Calculated properties

rSCAN gives tetragonal LaCo₂As₂ (101) in I4/mmm, No. 139 (11.4 Å film) (remark: doubtful) a vacuum work function of 4.6 eV. DFT-PBE predicts that neutral lead on the silicon site (PbSi) in a sheet of Pb₃SiC₂ (24-atom cell) (remark: doubtful) has a vacuum work function of 4.1 eV. DFT-PBEsol gives the (110) surface of HfCoSi in F-43m (8.1 Å film) a vacuum work function of 3.8 eV. DFT (r2SCAN) predicts that the (110) surface of Ti2HfCN2 in I4/mmm (8.8 Å film) has a vacuum work function of 2.9 eV. DFT-PBE gives hexagonal CoCu (112̄0) in P6̄m2, No. 187 (4.9 Å film) a vacuum work function of 3.8 eV. DFT-PBEsol gives orthorhombic Zr₄CN (100) in Cmmm, No. 65 (7.6 Å film) a vacuum work function of 3.5 eV. DFT-PBE predicts that trigonal TaW₂ (101̄0) in P3̄m1, No. 164 (15.8 Å film) has a vacuum work function of 4.2 eV. DFT (r2SCAN) gives orthorhombic LaMnSi₂ (001) in Cmcm, No. 63 (4.0 Å film) a vacuum work function of 3.4 eV. r²SCAN+rVV10 predicts that a (101̄0) surface slab of La (about 10 Å thick) has a vacuum work function of 3.2 eV. DFT-PBE predicts that C substituting for N (1-fold site) in a sheet of BiMoN3 (6.67% C) (remark: doubtful) has a vacuum work function of 7.9 eV. DFT-PBEsol gives rhombohedral Fe₂O₃ (101̄1) in R3̄c, No. 167 (5.8 Å film) a vacuum work function of 5.2 eV. Experimentally, Fe2O3 (γ, spinel type, Fd-3m) has a work function of 3.9 eV. DFT-PBEsol predicts that rock-salt NbC (001) (11.1 Å film) has a vacuum work function of 3.8 eV. Measurements on NbC (Fm-3m) find a work function of 4.02 eV (298 K).